First-principles data

TiN (space group Fm-3m), adsorbed atomic H on the (100) surface, unreconstructed, with the step along [010], on the vicinal (501) surface with terraces 10.5 Å wide, one H per 8.4 Å of step, with H in the terrace's middle, bonded to 1 N of the terrace; PBEsol (remark: not checked against measurements; on a coarse k-mesh; may be a saddle); energy above the most favorable binding site at the terrace center: 0.19 eV
Cu (space group Fm-3m), adsorbed atomic Br on the (111) surface, unreconstructed, with the B step (close-packed, with a triangular microfacet), on the vicinal (332) surface with terraces 11.7 Å wide, one Br per 7.6 Å of step, with Br in the terrace's middle, bonded to 1 Cu of the terrace; PBEsol (remark: not checked against measurements; on a coarse k-mesh; may be a saddle); energy above the most favorable binding site at the terrace center: 0.45 eV